Computed values

InGaAl2N4 in Cm, (010) surface, 8.1 Å film by LAK -> theoretical Eg^dir 1.957 eV
Mn3Ga in P63/mmc, (0001) facet, 8.1 Å thick film by LDA -> density of states within about 0.2 eV of the Fermi energy 1.296 states/eV per atom, spin polarisation near the Fermi level 10.58 %, maximum spin magnetic moment on a single atom 0.450 μ_B
ordered Ge0.5Si2.5N4 in Pm, neutral Ge self-interstitial, 28-atom host supercell, chemical potentials taken from the elemental phases by revTPSS (remark: doubtful: it includes the strain energy of another functional's geometry) -> ΔEf 5.23 eV
orthorhombic thallium(I) iodide, 2D form, 1-layer-thick film by rev-vdW-DF2 -> E_vac − E_CBM 2.66 eV [experiment: TlI (Cmcm): electron affinity = 3 eV (p-type)]